Computed values

Formula; System; Functional; Remark; E_seg relative to a substitutional site in bulk Cu (negative if bound) [eV]
Ti solute at the Σ9 (111)/(-1-15)[1-10] asymmetric tilt GB in fcc Cu; one Cu atom replaced by solute per 1.00 nm² of GB, 3.4 Å from the boundary plane; DFT-r2SCAN; this method missed its lab check; -0.12